DFT results

Within HSE06 on r²SCAN geometries, an O atom (bonded to 1 In, 1 Ga and 2 Zn; 2.71 Å from the defect) at an O vacancy holding one H (charge +1; as H on metal; the missing O was bonded to 2 In and 2 Zn; nearest metals In at 2.0 Å, Zn at 2.2 Å, Zn at 2.2 Å, In at 2.6 Å and Zn at 3.2 Å) in amorphous InGaZnO4 (remark: such values missed their lab check; a learned potential made the glass) is found to have a ¹⁷O quadrupolar coupling constant C_Q of -2.78 MHz.